Computed values

With r2SCAN on HSE06 geometries, we obtain for Sc_Si in diamond cubic Si (charge 0, spin 1/2, about Cs symmetry, nucleus: Si with 3 Si at 2.32 Å and 1 Sc at 2.67 Å, with the most spin) (remark: sensitive to the k-mesh; rough, as it's sensitive to the k-mesh; the isotropic part lacks core polarization) an isotropic ²⁹Si hyperfine parameter A_iso of -87.1 MHz and a ²⁹Si anisotropic hyperfine parameter b (with A∥ = a + 2b) of -42.8 MHz.